* Cu₂MgZrO₄ (space group I4̄m2): r2SCANh enthalpy of formation -2.14 eV/atom
* NaCu₄Se₄ (space group P6₃/mmc): r²SCAN enthalpy of formation -0.39 eV/atom